Computed values

| Compound | Symmetry | Functional | Result |
|---|---|---|---|
| Sc3Fe8Zn | R3m | r2SCAN meta-GGA | ΔEf -0.10 eV per atom |
| CoNiGa2 | P4/mmm | r2SCAN meta-GGA | imaginary part of the dielectric constant due to interband transitions at 0.5 eV 8.8; imaginary part of the dielectric constant due to interband transitions at 0.75 eV 7.6; imaginary part of the dielectric constant due to interband transitions at 1 eV 8.4; imaginary part of the dielectric constant due to interband transitions at 1.25 eV 8.6; imaginary part of the dielectric constant due to interband transitions at 1.5 eV 11; imaginary part of the dielectric constant due to interband transitions at 2 eV 13 |